With LDA, we obtain for Au3Ti2 in C2/m (remark: doubtful) a cell volume per atom of 16.0 Å^3/atom.
In experiments on MoTe2 (phase not stated), the band gap is 1.0 eV (approximate). With rev-vdW-DF2, we obtain for MoTe2 in Pnnm a calculated VBM–CBM gap of 0.00 eV.
With MACE-MPA-0 (machine-learned potential), we obtain for TaNiGa in I4mm an elastic modulus C44 of 114.4 GPa, a Poisson's ratio (Hill) of 0.315, a longitudinal sound velocity vl (polycrystalline) of 4.934 km s⁻¹, a polycrystalline transverse sound velocity of 2.563 km s⁻¹ and a θD from the mean sound velocity of 352.4 K.
With r²SCAN, we obtain for chalcopyrite GaCuS2 a formation enthalpy of -0.73 eV per atom.